Calculated properties

Ag2HgGeS4 (I-4) was studied in r2SCAN, where its volume equals 23.2 Å³/atom.
Within r2SCAN, MgGa2S2Te2 (#1) is found to have a volume of 27.4 Å³/atom.
Within WC, NaLiTeF6 (#149) is found to have a volume of 13.8 Å³/atom.
Within PET-OMat-S+D3(BJ) (machine-learned potential), Au2CdSiSe4 (#31) is found to have a volume of 24.6 Å³/atom.
Th4CuAg3As4O4 (#121) was studied in r2SCAN, where its volume equals 17.9 Å³/atom.
Within r²SCAN+D3(BJ)-ATM, BaAu3TlIn2 (#6) is found to have a volume of 24.6 Å³/atom.
Cs8K2Cu2O4TeS (I4/mmm) was studied in HSE06, where its volume equals 35.2 Å³/atom.
Within PBEsol, BaAgSF (#129) is found to have a volume of 20.2 Å³/atom.
Within r2SCAN, BeZnGe2As4 (#121) is found to have a volume of 21.1 Å³/atom.
La4Cu8Ge2Sb5P (I-42m) was studied in r2SCAN, where its volume equals 20.3 Å³/atom.
Within SOGGA, Li4V4Os4Sn3Pb (#215) is found to have a volume of 14.6 Å³/atom.
LaY5As3P3 (#8) was studied in PET-MAD-S 1.6 (machine-learned potential), where its volume equals 24.6 Å³/atom.
Ti4Mo5 (#69) was studied in PET-OMat-S (machine-learned potential), where its volume equals 16.1 Å³/atom.
Within PBEsol, YScN2 (#12) is found to have a volume of 12.8 Å³/atom.
Within PBEsol, Mg6PtGa2 (#189) is found to have a volume of 19.1 Å³/atom.
Within r2SCAN, WFe2Al (#123) is found to have a volume of 12.2 Å³/atom.